DFT results

[optB88-vdW//rev-vdW-DF2] reaction CH3CCH* + O* → CH2CCH* + OH* on the Ir(100) surface (remark: the same calculation in rev-vdW-DF2 missed its lab check): ΔE‡ from the separately adsorbed reactants = 1.15 eV
[optB88-vdW//rev-vdW-DF2] reaction MoH2Cp2* + O* → MoH2(Cp)* + cyclo[CH(O)CHCHCHCH]* on Mo(110) precovered with 6.8 O per nm², surface cell area 1.75 nm² (remark: the same calculation in rev-vdW-DF2 missed its lab check on clean surfaces' barriers; an adsorbate's ring lies on the surface, and has nearly left its metal; the barrier may be far too high, as the path may not begin at the reactant's lowest pose; the barrier may be too low, as DFT didn't follow the whole path; DFT didn't follow the whole path): ΔE‡ from the separately adsorbed reactants = 1.71 eV
[rev-vdW-DF2] reaction Ru(C6H6)(chd)* + O* → Ru(cyclo[CCHCHCHCHCH])(chd)* + OH* on Ru(10-11), chd: 1,3-cyclohexadiene (remark: this method missed its lab check): ΔE‡ from the separately adsorbed reactants = 1.35 eV